Simulation summary

initially bare cubic TaN(100), then modified (added Cl: 5.2 per nm²), recoil ejection of Cl from the surface, single trajectory, topmost Cl bonded to 1 surface Ta atom and given 4.47 eV of kinetic energy along the outward normal, 0.77 nm² supercell, T = 0 K by r²SCAN molecular dynamics => net upward shift of the chlorine atom 10.61 fs into the trajectory 0.50 Å, net upward shift of the chlorine atom 23.85 fs into the trajectory 1.03 Å, net upward shift of the chlorine atom 40.07 fs into the trajectory 1.55 Å, net upward shift of the chlorine atom 59.72 fs into the trajectory 2.06 Å, net upward shift of the chlorine atom 82.17 fs into the trajectory 2.55 Å